Simulation summary

Cs2 Se8 Sn3 Zn1 (space group P2_12_12_1, orthorhombic) (lattice parameters and atomic positions from r2SCAN+rVV10) was studied in G₀W₀@r2SCAN, plus r2SCAN's shift by spin-orbit coupling, where its calculated band gap Eg equals 2.40 eV. In experiments on it, the band gap is 2.12 eV (orthorhombic).